Computed values

- AgCuF$_{3}$ (space group C2/m): r²SCAN+U net magnetic moment μ 0.00 μB per atom
- BiIn$_{2}$SbTe$_{4}$ (space group P2/m): r²SCAN+rVV10 ρλ figure of merit along the worst transport axis 354 ×10⁻¹⁶ Ω m²
- LaNiZn2Ga (space group P4/mmm): DFT-r2SCAN La 5d PDOS at E$_{F}$ (states/eV/La atom) 0.41, La 4f PDOS at E$_{F}$ (states/eV/La atom) 0.046, Ni 3d PDOS at E$_{F}$ (states/eV/Ni atom) 0.31, Zn 3d PDOS at E$_{F}$ (states/eV/Zn atom) 0.003, Ga 4s PDOS at E$_{F}$ (states/eV/Ga atom) 0.004, Ga 4p PDOS at E$_{F}$ (states/eV/Ga atom) 0.32
- Mg$_{3}$HfPd$_{4}$ (space group P4/mmm): DFT-r2SCAN bulk modulus B 102 GPa
- Rb$_{3}$AsSe$_{4}$ (space group Pnma): r²SCAN+rVV10 density-of-states mass of conduction electrons 0.78 m_e, N$_{C}$ (300 K) 1.7e+19 cm^-3, E$_{CB2}$ − E$_{CB1}$ 0.16 eV, hole eff. mass 3.7 m_e, hole density-of-states effective mass 3.3 m_e, effective density of states at the valence band edge at 300 K 1.5e+20 cm^-3
- Zr$_{2}$IrP (space group P2$_{1}$/m): DFT-r2SCAN Fermi-level density of states 0.60 per eV per atom
- C$_{28}$H$_{40}$NiO$_{2}$P$_{2}$ (space group P-1): r²SCAN+rVV10 bulk modulus B 10 GPa
- Ti$_{3}$TaC$_{2}$N$_{2}$ (space group R-3m): DFT-r2SCAN absorptive part of the interband relative permittivity at 3 eV 6.3, absorptive part of the interband relative permittivity at 5 eV 9.8
- Ir$_{3}$InB (space group Pm-3m): DFT-r2SCAN colour parameter L* 79, CIELAB red-green coordinate a* -6, CIE b* 5, CIELAB chroma C* 8
- Cs3NaBe2H8 (space group P-3m1): DFT-r2SCAN electron band mass 0.77 m_e
- Sc3FeSn3 (space group C2/m): DFT-r2SCAN heat of formation -0.49 eV/atom
- MnRh4Al3 (space group I4/mmm): DFT-r2SCAN absorptive part of the interband relative permittivity at 0.5 eV 19, absorptive part of the interband relative permittivity at 0.75 eV 25, absorptive part of the interband relative permittivity at 1 eV 26, absorptive part of the interband relative permittivity at 1.25 eV 25, absorptive part of the interband relative permittivity at 1.5 eV 22, absorptive part of the interband relative permittivity at 2 eV 17
- Zr$_{5}$TiIr$_{6}$ (space group C2/m): DFT-r2SCAN volume 17.7 Å³/atom
- SrPuO2(SeO3)2 (space group P-1): r²SCAN+U μ_0M_s 0.12 T
- Na$_{4}$Y$_{3}$ScTe$_{8}$ (space group R-3m): r²SCAN+rVV10 Sc–Te nearest-neighbor distance 2.98 Å, Y–Te nearest-neighbor distance 3.07 Å, Na–Te nearest-neighbor distance 3.18 Å
- Sr3Cu2 (space group R-3): DFT-r2SCAN occupation n_3d per Cu atom 9.9, centre of gravity of the occupied Cu 3d states with respect to the Fermi energy -2.88 eV
- Sr$_{2}$Pt$_{4}$ZnIn$_{3}$ (space group P-4m2): DFT-r2SCAN reflectance at a wavelength of 450 nm 48 %, reflectance at a wavelength of 550 nm 63 %, reflectance at a wavelength of 633 nm 67 %, reflectance at a wavelength of 650 nm 67 %
- Ba$_{8}$Sb$_{5}$Cl (space group I-4): DFT-r2SCAN r2SCAN-calculated gap in the absence of spin-orbit effects 1.19 eV
- cadmium selenide (space group Pmmn): r²SCAN+rVV10 average Bader charge of Cd 0.82 e, average Bader charge of Se -0.82 e
- ZrNi4Zn3 (space group Pmma): DFT-r2SCAN volume 12.8 Å³/atom
- Ag$_{5}$Sn (space group C2/m): DFT-r2SCAN distance between nearest silver atoms 2.94 Å, Ag–Sn nearest-neighbor distance 2.95 Å
- Y$_{3}$Mg$_{3}$Ir$_{2}$Pt (space group P-62m): DFT-r2SCAN optical dielectric constant (real part, 633 nm) -5.9, imaginary permittivity ε″ at 633 nm 20
- Mg$_{14}$MnVO$_{16}$ (space group Pmmm): r²SCAN+U Mg–O nearest-neighbor distance 2.05 Å, V–O nearest-neighbor distance 2.10 Å, Mn–O nearest-neighbor distance 2.12 Å
- TaNbGe (space group Pnma): DFT-r2SCAN heat of formation -0.47 eV/atom